Simulation summary

| compound | symmetry | functional | remark | energy of mixing from Ru3Ni2Al5 and Ru3Cu2Al5 in the P2/m structure [meV/atom] |
|---|---|---|---|---|
| Ru3CuNiAl5 | Pm, No. 6 | PBEsol | doubtful | -3.244 |